1. (100) CdSnWO6 surface (space group P42nm), 9.7 Å film: HISS ionisation energy 9.41 eV
2. stannite-type CZTSe, arsenic incorporated on the copper sublattice (As_Cu), 1 in 10: optPBE-vdW (remark: doubtful) substitution energy E_sub 1.96 eV